Simulation summary

We ran DFT-r2SCAN on V2Mn4Al3 [P-3m1] and found that its largest local moment is 3.28 μB, its saturation magnetization is 0.00 T and its spin polarization ratio at the Fermi energy (absolute value) is 0.00 %.
We ran r2SCAN+rVV10 on SeOF2 [Pca21] and found that its elastic shear modulus is 7 GPa and its modulus of elasticity is 19 GPa.
We ran DFT-HSE06 on CdGa4Sb4Se [R3m] and found that its calculated VBM–CBM gap is 0.80 eV.
We ran DFT-r2SCAN on a (100)-oriented Ba3Bi4O12 surface [Im-3m] and found that its surface formation energy is 0.73 J m-2.
When YPaO4 [I41/amd] is calculated with DFT-r2SCAN, the magnetic moment per atom is 0.00 μB/atom.
When GeSb4Se7 [P-3m1] is calculated with DFT-HSE06, the calculated E_g^dir is 0.44 eV and the calculated band-gap energy (incl. SOC) is 0.33 eV.
When BaSrInNbO6 [F-43m] is calculated with DFT-HSE06, the calculated E_g^dir is 5.24 eV.
We ran DFT-r2SCAN on ordered Ge0.125Si0.875 [P-43m] and found that its elastic shear modulus is 67 GPa and its modulus of elasticity is 163 GPa.